First-principles data

crystal	space group	system	theory	remark	result
2×1 reconstruction of the Si0.5Ge0.5 (100) surface terminated with one hydrogen per dimerized atom	-	reaction Si-H* + SiH2Cl2 → Si-Cl* + SiH3Cl, 1.22 nm² periodic slab model	HSE06-D3(BJ)//r2SCAN+rVV10	r2SCAN+rVV10 missed its lab check on barriers; one random arrangement of the alloy	activation barrier (from the adsorbed state) 1.43 eV; transition-state energy (relative to the separated reactants) 0.98 eV
host Hf-O bond close to the interface of an amorphous HfO2 film on amorphous SiO2	-	2.1 Å into the amorphous HfO2 from interface 1, total charge 0, reaction: among the atoms of Hf-O + H2O, a step that breaks Hf-O, Hf-O, Hf-O and O-H and forms Hf-O, Hf-O, Hf-O, Hf-O, Hf-O and O-H	r2SCAN meta-GGA	one path at one site in one model; a more direct path may be much lower; only H's modes are counted; not checked against measurements	zero-point correction to the forward barrier (with hydrogen) -0.147 eV; zero-point correction to the forward barrier (with deuterium) -0.104 eV; zero-point correction to the reverse barrier (with hydrogen) -0.147 eV; zero-point correction to the reverse barrier (with deuterium) -0.104 eV; zero-point correction to the reaction energy (with hydrogen) -0.001 eV; zero-point correction to the reaction energy (with deuterium) 0.000 eV
ZrCl4 on the clean bixbyite In2O3(111) surface	-	coverage 0.56 × 10¹⁴ cm⁻², molecular state	r2SCAN+rVV10	partly dissociated, with a bond stretched by over 18%; at best metastable, as a reacted form is lower in r2SCAN+rVV10	net Bader charge on the adsorbate -0.14 e; vacuum level shift on adsorption 0.67 eV
amorphous indium-zinc oxide (1:3 In:Zn)	-	O atom (bonded to 1 In and 3 Zn at 1.97 to 2.22 Å), quenched sample no. 1, free of defects	HSE06 on r2SCAN geometries	such values missed their lab check; a learned potential made the glass	quadrupole coupling C_Q of ¹⁷O 2.72 MHz
mono-H-terminated Si(100)-(2×1) (one H bonded to each dimer atom)	-	etch step (*Si)2(*SiH)SiH + HBr(g) → (*Si)2SiHBr + *SiH2 (HBr breaking the Si-Si dimer bond), in-plane supercell area: 1.18 nm2	r2SCAN+rVV10	-	Si-Br distance at the transition state (a bond that the reaction forms) 3.30 Å; Si-H distance at the transition state (a bond that the reaction forms) 1.72 Å; Br-H distance at the transition state (a bond that the reaction breaks) 2.08 Å; Si-Si distance at the transition state (a bond that the reaction breaks) 2.91 Å; lower bound on the transition state's imaginary frequency 519 cm-1
pseudomorphic Os overlayer on W(110)	-	2 atomic layers	r2SCAN+rVV10	-	work function 5.21 eV; shortest distance from the first layer to substrate W 2.68 Å; Bader charge per atom of the first layer -0.20 e; magnitude of the top layer's Hirshfeld spin moment per atom 0.00 μB; top layer's d-band centre relative to the Fermi level -1.69 eV
gaseous GeBrI3	-	name: bromotriiodogermane	ωB97X-D3(BJ)	-	Ge-Br distance 2.278 Å; Ge-I distance (center to ligand) 2.464 Å; Br-Ge-I angle 109 degrees; I-Ge-I angle 110 degrees
a Si dangling bond (backed by two Si and one O) with added Cl near the interface of HfO2 on Si(001)	-	0.5 Å into the Si from interface 1, the upper (001) face of Si against HfO2	r2SCAN meta-GGA	one site in one model; shallow levels aren't counted; a lower structure may be missing; the passivant also bonds to other atoms	stable charge across the gap of Si 0.00 e
SiO2 on relaxed Si0.25Ge0.75(001)	-	mean line of the regular Si atoms inside the amorphous SiO2 in a stack	PBEsol ΔSCF on HSE06 geometries	one small model of the interface; the alloy is an ordered stand-in; the frozen core made Si's shifts 12% too large in test molecules; includes this model's interface dipole	core-level Si 2p binding-energy shift (relative to the mean line inside the Si0.25Ge0.75) 3.87 eV
hydroxylated β-Ga2O3(010) (5.8 terminal OH/nm², 5.8 bridging OH/nm²)	-	band of the Ga-O stretch of OH bonded to Ga (the highest in wavenumber of 3 such; 4 modes per cell), slab model with a cell area of 1.4 nm²	rev-vdW-DF2	such values missed their lab check in r2SCAN+rVV10	harmonic wavenumber (intensity-weighted mean) 626 cm-1
a-In–Ga–Zn–O with cation ratio In:Ga:Zn = 1:1:2	-	O atom (bonded to 1 In and 3 Zn at 1.92 to 2.34 Å), quenched sample no. 5, free of defects	LAK on r2SCAN geometries	such values missed their lab check; a learned potential made the glass	quadrupole coupling C_Q of ¹⁷O 3.10 MHz
Al,Gd-codoped polar orthorhombic (Pca2_1) ZrO2 with Al on 6.25% and Gd on 6.25% of the cation sites and compensating vacancies on 3.12% of the O sites	-	zero external stress, one Zr28Al2Gd2O62 SQS supercell, one domain, index 1 for the long axis and 3 for the polar axis, pointing along P relative to fluorite	r2SCAN+rVV10	not checked against measurements; a more distorted form of the stress-free polar phase is lower	piezoelectric constant e33 -2.04 C/m²; piezoelectric constant e31 -1.66 C/m²; piezoelectric constant e32 -1.66 C/m²; piezoelectric constant e15 -0.20 C/m²; piezoelectric constant e24 0.81 C/m²
T-phase (P4mm) BaTiO3 (001) layer between two grounded Pt (001) contacts	-	17 cation planes thick, ending in TiO2, at -2% biaxial strain, fcc Pt strained to fit the film, abrupt single-domain model, at the interface that the polarization points toward	r2SCAN+rVV10	not checked against measurements	areal density of contacts from the film's O to the electrode's Pt 13.2 per nm²; shortest length of contacts from the film's O to the electrode's Pt 2.20 Å; mean length of contacts from the film's O to the electrode's Pt 2.20 Å; areal density of contacts from the film's Ti to the electrode's Pt 26.5 per nm²; shortest length of contacts from the film's Ti to the electrode's Pt 2.79 Å; mean length of contacts from the film's Ti to the electrode's Pt 2.79 Å
shorted thin-film capacitor of wurtzite-structured Al0.67Sc0.33N(0001) with Ir-terminated IrAl(001) as top and bottom electrodes	-	8 cation monolayers, alloy ordered with zigzag chains of the minor cation, misfit taken up by straining the CsCl-type IrAl, atomically abrupt interfaces, no domain walls	r2SCAN+rVV10	not checked against measurements; the electrode is strained by up to 5.7%	out-of-plane electric field in the film (negative if it opposes the polarization) -2.7 MV/cm
an isolated pair of neutral As and Ag atoms	-	lowest electronic state found, spin-unrestricted	scalar-relativistic PBE0	the basis may hold a barely bound electron too tightly; unlike r2SCAN's	net number of unpaired spins (0.35 Å apart) 2
amorphous In-Ga oxide (In:Ga = 3:1)	-	In atom (bonded to 6 O; 2.59 Å from the defect) at interstitial H (charge -1; as a hydroxyl; nearest metals In at 2.6 Å, Ga at 2.6 Å, In at 2.8 Å, In at 2.8 Å and In at 3.1 Å)	r2SCAN meta-GGA	not checked against measurements; a learned potential made the glass; it may ionize in a larger cell; metals trap two of the electrons, and in HSE06 such forms are almost never as stable as charge +1; includes a lasting rearrangement of the glass; without the cell's charged background, about 0.2 eV higher per unit of positive charge; with the core hole its sign may differ	initial-state In 1s binding-energy shift (relative to its element's mean in the defect-free film) 0.04 eV; initial-state In 1s binding-energy shift (relative to the same atom without the defect) 0.47 eV
InGaZnO4	P2/m	Ga on Zn's site next to a vacancy of Zn, Ga and Zn ordered in rows, charge 0, spin 1/2, about Cs symmetry, nucleus: Zn with 4 O at 1.96 to 2.02 Å, 4.38 Å from the atom with the most spin	r2SCAN on HSE06 geometries	this charge is never the stable one; the isotropic part lacks core polarization	isotropic ⁶⁷Zn hyperfine coupling a -4.03 MHz; axial ⁶⁷Zn hyperfine coupling b (A∥ = a + 2b) 0.72 MHz
Al(111) at a terrace loading of 0.9 I/nm²	-	etch step *AlI2 + *I → AlI3(g) (the Al is an adatom, and takes I from the terrace), in-plane supercell area: 1.10 nm2	r2SCAN+rVV10	not checked against measurements; a higher saddle may lie on the way	activation barrier 0.03 eV; reverse barrier (from the adsorbed products) 0.27 eV; overall barrier (largest rise from any state to a later one, desorption included) 1.72 eV
Ca-doped polar orthorhombic Hf0.5Zr0.5O2 (Pca2₁) with Ca on 3.12% of cation sites and charge-compensating vacancies on 1.56% of O sites	-	one Zr16Hf15CaO63 quasi-random supercell as a single-domain (001) film, equibiaxial strain of +3%, Voigt axes set with 1 on the long axis and 3 on the polarization vector counted from the fluorite structure	GGA-PBEsol	not checked against measurements	elastic constant C11 145 GPa; elastic constant C22 318 GPa; elastic constant C33 314 GPa; elastic constant C23 92 GPa; elastic constant C13 43 GPa; elastic constant C12 24 GPa
substitutional S on the Pt site in freestanding 1T-PtS2 monolayer	-	-	HSE06 hybrid DFT	such sites, shapes and spins missed their lab check	net spin moment (charge +2) 0.0 μB; net spin moment (charge +1) 1 μB; net spin moment (charge 0) 0.0 μB; net spin moment (charge -1) 1 μB
surface-bound SiBrCl3 on silicon-terminated tetragonal WSi2(112)	-	-	r2SCAN+rVV10//rev-vdW-DF2	the same calculation in rev-vdW-DF2 missed its lab check	adsorption energy (negative if bound) -0.46 eV; formation energy (against HCl(g), SiH4(g), HBr(g) and H2(g)) -3.73 eV
bare Ru(0001)	-	(1,3-cyclohexadiene)(p-cymene)ruthenium adsorbed on a full inhibitor layer of acetylacetone (enol) (bound by Hacac → C5H7O2* + ½ H2; 2.5 per nm²), 1.57 nm² cell	transition-state theory on rev-vdW-DF2//r2SCAN+rVV10	not checked against measurements; with estimated vibrations	Arrhenius activation energy of molecular desorption (250 °C) 0.78 eV; log10 of the rate constant of molecular desorption in s⁻¹ (150 °C) 9.6; log10 of the rate constant of molecular desorption in s⁻¹ (250 °C) 11.4; log10 of the rate constant of molecular desorption in s⁻¹ (350 °C) 12.6
loss of F⁻ from BiF3 on gas-phase electron attachment to leave neutral BiF2	-	-	r2SCAN-D4//ωB97X-D3(BJ)	not checked against measurements	thermochemical threshold energy at 0 K 1.17 eV
[Zn(NH3)(H2O)5]²⁺(aq) ⇌ [Zn(NH3)(OH)(H2O)4]⁺(aq) + H⁺(aq)	-	-	r2SCAN-D4/SMD//B3LYP-D4 with 12 explicit outer waters	the same calculation in ωB97M-V/SMD missed its lab check; the method's mean absolute error on like measurements is 2.6 log units	pKa at 25 °C 6.3
the reaction CpH* → (Cp)* + H* on Ni(111)	-	-	RPBE//rev-vdW-DF2	not checked against measurements	reaction energy (each species adsorbed separately) -0.52 eV
the gas-phase ion-pair formation e⁻ + RhH(CO)4 → Rh(CO)4⁺ + H⁻ + e⁻	-	-	ωB97M-V//ωB97X-D3(BJ)	not checked against measurements; far from the other functionals	thermochemical threshold energy at 0 K 8.55 eV
Hf0.5Zr0.5O2 (Pca2₁) doped with Ce at 18.8% of the cation sublattice	-	fully relaxed, single Hf13Zr13Ce6O64 SQS	GGA-PBEsol	-	lattice constant a 5.288 Å; lattice constant b 5.121 Å; lattice constant c 5.141 Å
Hf–N bond-breaking step in wet etching of surface-oxidized hafnium nitride by aqueous HF with H3O⁺ (Hf(OH)3-NHHf(OH)3 cluster)	-	microsolvated by 3 additional H2O, c(preassociated etchant) = 1 mol/L, entering ligand first adds to the metal center	ωB97M-V/SMD//B3LYP-D4	this method missed its lab check; no saddle was found, so a constrained structure stands in for it; includes the metal's uptake of water; the metal may hold too few waters; forms with a further bridge, which can be much lower, were left out	Gibbs energy of the second transition state relative to the separated reactants (Hf-N breaks, 25 °C) -178.8 kJ/mol
W(110) at a terrace loading of 0.9 Cl/nm²	-	etch step *WOCl2 + *Cl → WOCl3(g) (the W is an adatom, and takes Cl from the terrace), in-plane supercell area: 1.13 nm2	r2SCAN+rVV10	-	Bader charge of the reacting Cl atom at the transition state -0.62 e
a-Al2O3 functionalized with OH at 7.2 groups/nm²	-	Cl atom (bonded to Si; one of 2 alike) of intact adsorbed SiCl2, at a coverage of 0.90/nm²	PBEsol ΔSCF on r2SCAN+rVV10 geometries	its lab check passed, but had no case like this; one small patch, and a learned potential made the glass; the surface is metastable, as it has a lower form; at best metastable, as a reacted form is lower; a bond of the surface opens	core-level Cl 2p3/2 binding energy (from the vacuum level of the adsorbate-free surface, calibrated to one measured line) 203.87 eV
Gd-doped monoclinic HfO2 (P21/c) with Gd on 6.25% of cation sites and charge-compensating vacancies on 1.56% of O sites	-	+3% biaxial strain relative to the polar phase's (111) plane, lowest-energy orientation for this phase, one Hf30Gd2O63 SQS cell	r2SCAN+rVV10	not checked against measurements	mean static permittivity (at fixed strain) 18.3; static permittivity normal to the film (at fixed strain, with its long axis at about 55° to the film's normal, its twofold axis at about 55° to the film's normal and the normal within its obtuse angle) 18.4; mean optical permittivity 4.62; lowest principal static permittivity (at fixed strain) 15.2; middle principal static permittivity (at fixed strain) 19.1; highest principal static permittivity (at fixed strain) 20.5
dehydrated amorphous SiO2 surface exposing strained silicon atoms and bearing 1.4 free OH groups per square nanometer	-	reacted acetic acid (split into C2H3O2 (on Si) and H (on O)), at a coverage of 0.69/nm²	r2SCAN on r2SCAN+rVV10 geometries	one small patch, and a learned potential made the glass; the surface is metastable, as it has a lower form; other products may be lower	shift of the vacuum level by the adsorbate (relative to the adsorbate-free surface) -0.50 eV